First-principles data

Compound	System	Theory	Remark	¹⁷O C_Q [MHz]
amorphous InGaZnO<sub>4</sub>	O atom (bonded to 2 Ga and 1 Zn at 1.80 to 1.92 Å), non-defective cell, melt-quench realization 8	HSE06 on r2SCAN geometries	such values missed their lab check; a learned potential made the glass	4.54